DFT results

crystal & symmetry & method & formation energy from the elements [eV per atom] \\
\hline
BaZn$_{2}$O$_{3}$ & Immm & r²SCAN & -2.03 \\